Crystal, Symmetry, Theory, Result
Ti3V2W(PO4)6, R3, r²SCAN+U, mean atoms-in-molecules (AIM) basin volume for Ti 7.3 Å^3; mean atoms-in-molecules (AIM) basin volume for V 11.9 Å^3; mean atoms-in-molecules (AIM) basin volume for W 13.2 Å^3; mean atoms-in-molecules (AIM) basin volume for P 2.8 Å^3; mean atoms-in-molecules (AIM) basin volume for O 15.3 Å^3
ThCr2Si2-type NdIr2Si2, -, r²SCAN, mean atoms-in-molecules (AIM) basin volume for Nd 18.0 Å^3; mean atoms-in-molecules (AIM) basin volume for Ir 21.3 Å^3; mean atoms-in-molecules (AIM) basin volume for Si 12.4 Å^3
C18H28CuN6O10, P-1, r²SCAN+rVV10, mean atoms-in-molecules (AIM) basin volume for N 10.8 Å^3; mean atoms-in-molecules (AIM) basin volume for H 4.6 Å^3; mean atoms-in-molecules (AIM) basin volume for Cu 10.3 Å^3; mean atoms-in-molecules (AIM) basin volume for C 9.4 Å^3; mean atoms-in-molecules (AIM) basin volume for O 17.0 Å^3
PdSeO3, Pnma, r²SCAN, mean atoms-in-molecules (AIM) basin volume for Pd 17.2 Å^3; mean atoms-in-molecules (AIM) basin volume for Se 14.3 Å^3; mean atoms-in-molecules (AIM) basin volume for O 12.7 Å^3
C13H10BrNO, P-1, r²SCAN+rVV10, mean atoms-in-molecules (AIM) basin volume for C 10.2 Å^3; mean atoms-in-molecules (AIM) basin volume for H 5.7 Å^3; mean atoms-in-molecules (AIM) basin volume for O 17.9 Å^3; mean atoms-in-molecules (AIM) basin volume for N 13.6 Å^3; mean atoms-in-molecules (AIM) basin volume for Br 36.1 Å^3
Rb2SrMnBr6, Fm-3m, r²SCAN+U+rVV10, mean atoms-in-molecules (AIM) basin volume for Rb 33.3 Å^3; mean atoms-in-molecules (AIM) basin volume for Sr 18.2 Å^3; mean atoms-in-molecules (AIM) basin volume for Mn 11.8 Å^3; mean atoms-in-molecules (AIM) basin volume for Br 42.2 Å^3
Sc8RhGa3, P63mc, r²SCAN, mean atoms-in-molecules (AIM) basin volume for Sc 13.3 Å^3; mean atoms-in-molecules (AIM) basin volume for Rh 36.4 Å^3; mean atoms-in-molecules (AIM) basin volume for Ga 34.3 Å^3
C15H11NO4, P-1, r²SCAN+rVV10, mean atoms-in-molecules (AIM) basin volume for C 9.9 Å^3; mean atoms-in-molecules (AIM) basin volume for H 5.2 Å^3; mean atoms-in-molecules (AIM) basin volume for O 16.6 Å^3; mean atoms-in-molecules (AIM) basin volume for N 13.2 Å^3
Sr2As, Fm-3m, r²SCAN+rVV10, mean atoms-in-molecules (AIM) basin volume for Sr 23.5 Å^3; mean atoms-in-molecules (AIM) basin volume for As 54.0 Å^3
LaRu2Ge2B, P4/mmm, r²SCAN, mean atoms-in-molecules (AIM) basin volume for La 20.7 Å^3; mean atoms-in-molecules (AIM) basin volume for Ru 16.5 Å^3; mean atoms-in-molecules (AIM) basin volume for Ge 17.9 Å^3; mean atoms-in-molecules (AIM) basin volume for B 8.8 Å^3
YSnOSe2, P4/nmm, r²SCAN+rVV10, mean atoms-in-molecules (AIM) basin volume for Y 13.5 Å^3; mean atoms-in-molecules (AIM) basin volume for Sn 21.1 Å^3; mean atoms-in-molecules (AIM) basin volume for O 12.4 Å^3; mean atoms-in-molecules (AIM) basin volume for Se 32.0 Å^3
FeRuIr, Imm2, r²SCAN, mean atoms-in-molecules (AIM) basin volume for Fe 9.8 Å^3; mean atoms-in-molecules (AIM) basin volume for Ru 13.9 Å^3; mean atoms-in-molecules (AIM) basin volume for Ir 16.2 Å^3
Fe2V2O7, C2/m, r²SCAN+U, mean atoms-in-molecules (AIM) basin volume for Fe 10.1 Å^3; mean atoms-in-molecules (AIM) basin volume for V 7.0 Å^3; mean atoms-in-molecules (AIM) basin volume for O 14.4 Å^3
LiAlP2Se6, C2, r²SCAN+rVV10, mean atoms-in-molecules (AIM) basin volume for Li 3.8 Å^3; mean atoms-in-molecules (AIM) basin volume for Al 5.8 Å^3; mean atoms-in-molecules (AIM) basin volume for P 14.7 Å^3; mean atoms-in-molecules (AIM) basin volume for Se 31.9 Å^3
Sc2FeAl, P4/mmm, r²SCAN, mean atoms-in-molecules (AIM) basin volume for Sc 11.9 Å^3; mean atoms-in-molecules (AIM) basin volume for Fe 22.6 Å^3; mean atoms-in-molecules (AIM) basin volume for Al 26.0 Å^3
Rb4BiPu3Se8, R-3m, r²SCAN+rVV10, mean atoms-in-molecules (AIM) basin volume for Rb 28.6 Å^3; mean atoms-in-molecules (AIM) basin volume for Bi 24.2 Å^3; mean atoms-in-molecules (AIM) basin volume for Pu 22.0 Å^3; mean atoms-in-molecules (AIM) basin volume for Se 37.8 Å^3
Ca2AgSn3, Cm, r²SCAN, mean atoms-in-molecules (AIM) basin volume for Ca 15.6 Å^3; mean atoms-in-molecules (AIM) basin volume for Ag 26.8 Å^3; mean atoms-in-molecules (AIM) basin volume for Sn 33.6 Å^3
CrTi(PO4)2, P1, r²SCAN+U, mean atoms-in-molecules (AIM) basin volume for Cr 10.5 Å^3; mean atoms-in-molecules (AIM) basin volume for Ti 7.2 Å^3; mean atoms-in-molecules (AIM) basin volume for P 2.8 Å^3; mean atoms-in-molecules (AIM) basin volume for O 15.3 Å^3
Ba3Rh2Zn4, C2/m, r²SCAN, mean atoms-in-molecules (AIM) basin volume for Ba 28.3 Å^3; mean atoms-in-molecules (AIM) basin volume for Rh 29.7 Å^3; mean atoms-in-molecules (AIM) basin volume for Zn 23.3 Å^3
Cs3Sb2Br6Cl3, P-3m1, r²SCAN+rVV10, mean atoms-in-molecules (AIM) basin volume for Cs 39.2 Å^3; mean atoms-in-molecules (AIM) basin volume for Sb 19.4 Å^3; mean atoms-in-molecules (AIM) basin volume for Br 38.7 Å^3; mean atoms-in-molecules (AIM) basin volume for Cl 32.7 Å^3
Sc4Rh2Pd, R-3m, r²SCAN, mean atoms-in-molecules (AIM) basin volume for Sc 11.8 Å^3; mean atoms-in-molecules (AIM) basin volume for Rh 31.1 Å^3; mean atoms-in-molecules (AIM) basin volume for Pd 22.7 Å^3
CaPd2Pt, R-3m, r²SCAN, mean atoms-in-molecules (AIM) basin volume for Ca 13.3 Å^3; mean atoms-in-molecules (AIM) basin volume for Pd 19.2 Å^3; mean atoms-in-molecules (AIM) basin volume for Pt 21.5 Å^3
Ti4Cr2Ga3C3, C2/c, r²SCAN, mean atoms-in-molecules (AIM) basin volume for Ti 9.4 Å^3; mean atoms-in-molecules (AIM) basin volume for Cr 10.4 Å^3; mean atoms-in-molecules (AIM) basin volume for Ga 19.6 Å^3; mean atoms-in-molecules (AIM) basin volume for C 11.7 Å^3
Ni4TiS4, I-42m, r²SCAN, mean atoms-in-molecules (AIM) basin volume for Ni 12.6 Å^3; mean atoms-in-molecules (AIM) basin volume for Ti 9.0 Å^3; mean atoms-in-molecules (AIM) basin volume for S 20.1 Å^3